{"compound": "MoWO6", "space_group": "Amm2", "system": "two-dimensional (2D) nanosheet, 1 layer thick", "method": "GGA-PBE", "remark": "doubtful", "vacuum work function [eV]": 7.95}
{"compound": "(010)-oriented orthorhombic NiGe surface", "system": "6.9 Å thick film", "method": "vdW-DF-cx", "vacuum work function [eV]": 4.48}